Computed values

FeCoNi3 [P3m1] by r2SCAN meta-GGA → density of states within about 0.4 eV of the Fermi level 0.929 states/eV per atom, spin polarisation near the Fermi level -71.03 %, largest spin moment on one atom 2.772 μB
Ca2IrRh3 [R-3m] by DFT (PBEsol) → density of states within about 0.4 eV of the Fermi level 1.073 states/eV per atom